Computed values

antimony tritelluride (Sb2Te3) in P-3m1, #164 ([1-100] axis strained uniaxially by +2%) was studied in HSE06+D3, where its mean transverse strain equals -0.492 %.

Within PBEsol, SrPbSSe in R3m (on the lattice of SrCaSSe) is found to have a bulk modulus of 70 GPa.

Within MACE-MPA-0 (machine-learned potential), AlNb2Mo in Immm is found to have a bulk modulus of 168 GPa.

InNbP2O8 in C2/m, #12 (9 GPa) was studied in HSE06, where its lattice constant a equals 7.893 Å, its lattice constant b equals 5.188 Å, its lattice constant c equals 7.515 Å, its density equals 4.329 g/cm³, its mean distance to the nearest neighbour equals 1.647 Å and its shortest distance from O to its first shell of neighbours equals 1.465 Å.

Within HSE06, Ta2W3Mo4 in P-3m1, #164 is found to have a volume of 16 Å³ per atom.

Mn5PtNi2 in I4/mmm was studied in PBEsol (remark: doubtful), where its computed band gap equals 0.0 eV.

MgCu2-type PuNi2 was studied in MACE-MPA-0 (machine-learned potential), where its formation energy equals -0.4 eV per atom.

RuZn7 in Fm-3m, #225 ([001] axis strained uniaxially by -1%) was studied in PBEsol (remark: doubtful), where its energy relative to the unstrained cell equals 0.610 meV/atom.